Computed values

[HSE06] ordered Hf0.5Zr0.5O2 (Pc, #7), Zr vacancy adjacent to W at the Hf position, polar orthorhombic phase, Hf and Zr in alternate (001) planes, charge -3, spin 1/2, about C1 symmetry, nucleus: Zr with 7 O at 2.03 to 2.26 Å, 3.75 Å from the atom with the most spin (remark: hardly checked against measurements for such a metal; the isotropic part is numerically unsure by about 3 MHz; the isotropic part lacks core polarization): a_iso(⁹¹Zr) = -6.54 MHz
[r2SCAN on HSE06 geometries] monoclinic zirconium(IV) oxide (P21/c, #14), native O interstitial adjacent to Ta at the Zr position, charge 0, spin 1/2, about C1 symmetry, nucleus: Zr with 7 O at 2.06 to 2.30 Å, 3.12 Å from the atom with the most spin (remark: this charge is never the stable one; the isotropic part is numerically unsure by about 3 MHz; the isotropic part lacks core polarization; in a test radical the isotropic part was over 25% off the all-electron value): a_iso(⁹¹Zr) = 5.96 MHz